According to RPA, on RPBE's structures, the (110) facet of half-Heusler MgNiSb (F-43m) (sites: 1) has a RPA adsorption energy of N of 0.54 eV.

At the RPA, on RPBE's structures level, the (001) surface of W2Mo3 (I4/mmm) (sites: 1) shows a RPA adsorption energy of N of -2.35 eV, a RPA adsorption energy of O of -1.38 eV and a RPA adsorption energy of N relative to that of O of -0.96 eV.

According to RPA, on RPBE's structures, the (113) surface of ThScGe4 (Amm2) (sites: 1) has a RPA adsorption energy of N of -0.89 eV.

According to RPA, on RPBE's structures, the (010) facet of LaRhH (lanthanum rhodium hydride) (Cmcm) (sites: 1) has a RPA adsorption energy of N of -0.17 eV.

At the RPA, on RPBE's structures level, the (0001) surface of LaMgGa (P-62m) (sites: 1) shows a RPA adsorption energy of N of -1.73 eV.

According to RPA, on RPBE's structures, the (111) facet of Fe3Ge (iron germanide) (Pm-3m) (sites: 1) has a RPA adsorption energy of N of 0.62 eV, a RPA adsorption energy of O of -0.32 eV and a RPA adsorption energy of N relative to that of O of 0.94 eV.